According to r2SCAN+rVV10, the (100) surface of ordered GaSb0.25As0.75 (space group P-43m, No. 215) has a surface energy γ of 0.99 J/m². According to r2SCAN+rVV10, the (011) surface of SiC6As2H18Cl4 (space group P2_1/c, No. 14) has a surface energy γ of 0.12 J/m². At the r2SCAN level, the (001) surface of GaMn6V5 (space group Immm, No. 71) shows a surface energy γ of 1.95 J/m². At the r2SCAN level, the (001) surface of Zr3Se (space group P4_2/n, No. 86) shows a surface energy γ of 1.52 J/m². At the r2SCAN level, the (100) surface of ZrFeCo (space group Imma) shows a surface energy γ of 2.34 J/m². According to r2SCAN, the (010) surface of Ta8SnMg15N24 (space group P1, No. 1) has a surface energy γ of 0.94 J/m². At the r2SCAN level, the (110) surface of FeAl3 (space group P42/mnm) (no spin) shows a surface energy γ of 1.98 J/m². At the PBEsol level, the (110) surface of Ni2MgSb (space group Fm-3m, No. 225) (spin polarization neglected) shows a surface energy γ of 0.94 J/m². According to r2SCAN, the (101) surface of MgCaGe (space group Pnma, No. 62) has a surface energy γ of 0.88 J/m². According to r2SCAN, the (10-13) surface of Rh6NbMg5 (space group P-3m1, No. 164) has a surface energy γ of 2.05 J/m². According to r2SCAN, the (101) surface of Sn7Be8TiAs12P4 (space group P1, No. 1) (remark: may be polar) has a surface energy γ of 0.95 J/m². At the r2SCAN+U level, the (110) surface of NiCs2O2 (space group I4/mmm, No. 139) shows a surface energy γ of 0.17 J/m². At the r2SCAN level, the (331) surface of ordered ZnTe0.75S0.25 (space group P-43m, No. 215) shows a surface energy γ of 0.43 J/m². According to PBEsol, the (210) surface of Nb3B2 (space group P4/mbm, No. 127) has a surface energy γ of 3.51 J/m². At the r2SCAN+rVV10 level, the (103) surface of W3Si4 (space group I4/mmm) shows a surface energy γ of 2.87 J/m². According to r2SCAN+rVV10, the (100) surface of AlLa3O (space group Pm-3m, No. 221) has a surface energy γ of 1.05 J/m². At the r2SCAN+rVV10 level, the (110) surface of BiLaSrBaO6 (space group P-1, No. 2) shows a surface energy γ of 1.09 J/m². According to r2SCAN, the (211) surface of MoNb2 (space group I4/mmm, No. 139) has a surface energy γ of 2.82 J/m². At the r2SCAN+rVV10 level, the (110) surface of Ag2InAlTe4 (space group I-4) (remark: perhaps lowered by a distortion) shows a surface energy γ of 0.59 J/m². According to r2SCAN, the (0001) surface of Tb5Se4 (space group R-3m, No. 166) has a surface energy γ of 1.02 J/m². At the r2SCAN level, the (211) surface of Rh3Ge7 (space group Im-3m) shows a surface energy γ of 0.84 J/m². At the r2SCAN level, the (110) surface of Co10GaB3 (space group Fm-3m) shows a surface energy γ of 2.43 J/m². At the r2SCAN level, the (10-10) surface of RuMn3Ta2 (space group P6_3/mmc, No. 194) shows a surface energy γ of 2.48 J/m². At the r2SCAN+rVV10 level, the (11-20) surface of LiGe3AsTe5 (space group R3m, No. 160) shows a surface energy γ of 0.46 J/m². At the r2SCAN level, the (12-1) surface of Hf7LuSr8N16 (space group C2/m, No. 12) shows a surface energy γ of 0.81 J/m². According to r2SCAN, the (11-1) surface of Ga3Ag5Mg2 (space group C2/c, No. 15) has a surface energy γ of 0.75 J/m². According to r2SCAN, the (102) surface of SrCaSn (space group Pnma) has a surface energy γ of 0.73 J/m². At the r2SCAN level, the (100) surface of Sc4C3 (space group I-43d) (remark: may be polar) shows a surface energy γ of 2.13 J/m². At the r2SCAN+rVV10 level, the (321) surface of SiF4 (space group I-43m) shows a surface energy γ of 0.12 J/m². At the r2SCAN+rVV10 level, the (121) surface of Be2SnGeP4 (space group I-4) shows a surface energy γ of 1.26 J/m². According to r2SCAN, the (0001) surface of SnAlTi6 (space group P-6m2, No. 187) has a surface energy γ of 1.90 J/m². At the r2SCAN level, the (111) surface of RhTa3 (space group Pm-3n, No. 223) shows a surface energy γ of 2.93 J/m².